Simulation summary

crystal, symmetry, method, remark, result
CsVI3, P63/mmc, HSE06, -, calculated band gap 3.65 eV
ZnMnRhO4, Imma, a study of an altermagnet's splitting in HSE06 (with r²SCAN's k-mesh correction), -, average altermagnetic spin splitting (HSE06) 0.045 eV
GdGaAl, P63/mmc, PBE, -, calculated band gap 0.00 eV
CsFe2N2, I4/mmm, r²SCAN, -, mass density 5.80 g/cc; energy above the convex hull of competing phases 27 meV per atom; cohesion energy 4.04 eV/atom; total density of states (TDOS) at EF 0.58 per eV per atom
6R-tantalum disulfide, -, r²SCAN+rVV10, the magnetic order is undecided, net magnetic moment μ 0.00 μB/atom
HfIr2Si2, P-3m1, r²SCAN, -, calculated band gap 0.00 eV
triclinic Cs12Ag6F19, "P1, No. 1", r²SCAN, the magnetic order is undecided, net magnetic moment μ 0.03 μB/atom
tetragonal CuScS2, "I-42d, No. 122", r²SCANh, -, formation energy per atom -1.39 eV/atom
cubic K2ReH6, "Fm-3m, No. 225", PBE, -, formation energy per atom 0.08 eV/atom
hexagonal Co7Al, "P-6m2, No. 187", r²SCAN, -, formation energy per atom -0.04 eV/atom
CrReO4, I41md, r²SCAN+U, -, mass density 7.98 g/cc; energy above the convex hull of competing phases 42 meV per atom; total density of states (TDOS) at EF 0.15 per eV per atom
orthorhombic NpNi4Si, "Cmmm, No. 65", r²SCAN, -, formation energy per atom -0.49 eV/atom